DFT results

Ir3Pd (Pm-3m) was studied in PBE, where its Young's modulus (Hill average) equals 365.9 GPa, its Poisson's ratio (Hill average) equals 0.296, its longitudinal speed of sound in a polycrystal equals 5.021 km/s, its transverse speed of sound in a polycrystal equals 2.702 km/s and its elastic Debye temperature equals 366.9 K.